Computed values

a single Mo adatom on monolayer h-BN (before reaction with the surface) was studied in DFT (PBEsol) (remark: the same calculation in r2SCAN+rVV10 missed its lab check), where its binding energy against the free atom (positive if bound) equals 0.15 eV. Within DFT (PBEsol), an Ti adatom on Ti(0001) (before reaction with the surface) (remark: the same calculation in r2SCAN+rVV10 missed its lab check; the program warned about an electronic state; the slab's magnetism may be an artefact) is found to have a binding energy against the free atom (positive if bound) of 5.09 eV. a single Cu adatom on clean ZrN(100) (before reaction with the surface) was studied in RPBE (remark: the same calculation in r2SCAN+rVV10 missed its lab check), where its binding energy against the free atom (positive if bound) equals 1.80 eV. a single Ir adatom on bare Si0.5Ge0.5(100), with buckled dimers (p(2×2)) (allowing chemical reaction with the surface) was studied in r2SCAN+rVV10 (remark: this method missed its lab check; an atom lies within the surface; it reacts with the surface, and a lower structure may well be missing), where its binding energy against the free atom (positive if bound) equals 6.31 eV. a single Mo adatom on one-layer MoS2 (before reaction with the surface) was studied in rev-vdW-DF2 (remark: the same calculation in r2SCAN+rVV10 missed its lab check), where its binding energy against the free atom (positive if bound) equals 1.70 eV. one Re adatom on Si(111):H (one H on each surface Si) (allowing chemical reaction with the surface) was studied in HSE06+D3(BJ)//r2SCAN+rVV10 (remark: the same calculation in r2SCAN+rVV10 missed its lab check; it reacts with the surface, and a lower structure may well be missing; the program warned about an electronic state), where its binding energy against the free atom (positive if bound) equals 3.90 eV. Mg/α-Al2O3(0001) (single adatom, clean surface) (before reaction with the surface) was studied in rev-vdW-DF2 (remark: the same calculation in r2SCAN+rVV10 missed its lab check), where its binding energy against the free atom (positive if bound) equals 1.24 eV. a single Ru adatom on 4H-SiC(0001), with one H on each top Si atom (allowing chemical reaction with the surface) was studied in rev-vdW-DF2 (remark: the same calculation in r2SCAN+rVV10 missed its lab check; it reacts with the surface, and a lower structure may well be missing), where its binding energy against the free atom (positive if bound) equals 3.27 eV. a single Ir adatom on bare monoclinic HfO2(-111) (unreacted with the surface) was studied in HSE06+D3(BJ)//r2SCAN+rVV10 (remark: the same calculation in r2SCAN+rVV10 missed its lab check; rests on an intact structure that is metastable against reacting with the surface), where its binding energy against the free atom (positive if bound) equals 2.73 eV. a single Sb adatom on clean GaN(10-10) (before reaction with the surface) was studied in HSE06+D3(BJ)//r2SCAN+rVV10 (remark: the same calculation in r2SCAN+rVV10 missed its lab check), where its binding energy against the free atom (positive if bound) equals 2.51 eV. Within r2SCAN+rVV10, a single Ni atom adsorbed on the bare (001) surface of W2N in the tetragonal β-Mo2N structure (before reaction with the surface) (remark: this method missed its lab check; rests on an intact structure that is metastable against reacting with the surface; the slab's magnetism may be an artefact; the surface is metastable, as it has a lower form) is found to have a binding energy against the free atom (positive if bound) of 4.50 eV. an isolated Ni adatom on clean β-Si3N4(0001) (before reaction with the surface) was studied in DFT (PBEsol) (remark: the same calculation in r2SCAN+rVV10 missed its lab check; the surface is metastable, as it has a lower form), where its binding energy against the free atom (positive if bound) equals 5.12 eV. Within r2SCAN+rVV10, a single gold atom on the (111) face of iridium (before reaction with the surface) (remark: this method missed its lab check) is found to have a binding energy against the free atom (positive if bound) of 3.45 eV. a single Cu adatom on bare TiC(100) (unreacted with the surface) was studied in RPBE (remark: the same calculation in r2SCAN+rVV10 missed its lab check), where its binding energy against the free atom (positive if bound) equals 1.80 eV. a single Sb adatom on one-layer WSe2 (before reaction with the surface) was studied in DFT (PBEsol) (remark: the same calculation in r2SCAN+rVV10 missed its lab check), where its binding energy against the free atom (positive if bound) equals 0.24 eV. a single Cu adatom on Mo(110)-(2×1)-O with 0.5 ML of O in threefold hollow sites (before reaction with the surface) was studied in DFT (PBEsol) (remark: the same calculation in r2SCAN+rVV10 missed its lab check), where its binding energy against the free atom (positive if bound) equals 3.01 eV. Within rev-vdW-DF2, a lone Ir adatom on an octahedrally coordinated (1T) SnS2 monolayer (allowing chemical reaction with the surface) (remark: the same calculation in r2SCAN+rVV10 missed its lab check; it reacts with the surface, and a lower structure may well be missing) is found to have a binding energy against the free atom (positive if bound) of 6.17 eV. a single Pt adatom on bare TiN(100) (unreacted with the surface) was studied in RPBE (remark: the same calculation in r2SCAN+rVV10 missed its lab check), where its binding energy against the free atom (positive if bound) equals 3.43 eV. a single Ir adatom on α-cristobalite SiO2(101) with 4.9 Si-H per nm² (allowing chemical reaction with the surface) was studied in rev-vdW-DF2 (remark: the same calculation in r2SCAN+rVV10 missed its lab check; may include a change of the surface itself; it reacts with the surface, and a lower structure may well be missing), where its binding energy against the free atom (positive if bound) equals 3.56 eV. one Ta adatom on unpassivated Ge(100) with buckled Ge–Ge dimers in a p(2×2) arrangement (allowing chemical reaction with the surface) was studied in DFT (PBEsol) (remark: the same calculation in r2SCAN+rVV10 missed its lab check; may include a change of the surface itself; it reacts with the surface, and a lower structure may well be missing), where its binding energy against the free atom (positive if bound) equals 7.31 eV. a lone Ag adatom on an octahedrally coordinated (1T) HfS2 monolayer (before reaction with the surface) was studied in HSE06+D3(BJ)//r2SCAN+rVV10 (remark: the same calculation in r2SCAN+rVV10 missed its lab check; the program warned about an electronic state), where its binding energy against the free atom (positive if bound) equals 1.39 eV. a single Cu adatom on θ-TaN(0001), with a full layer of NH in the places of the next N (before reaction with the surface) was studied in DFT (PBEsol) (remark: the same calculation in r2SCAN+rVV10 missed its lab check; an idealized termination), where its binding energy against the free atom (positive if bound) equals 2.02 eV. Within RPBE, a single Ru adatom on clean RuO2(110) (before reaction with the surface) (remark: the same calculation in r2SCAN+rVV10 missed its lab check; the slab's magnetism may be an artefact) is found to have a binding energy against the free atom (positive if bound) of 3.02 eV. Within RPBE, a single Ti adatom on Ta(110) (unreacted with the surface) (remark: the same calculation in r2SCAN+rVV10 missed its lab check) is found to have a binding energy against the free atom (positive if bound) of 4.43 eV.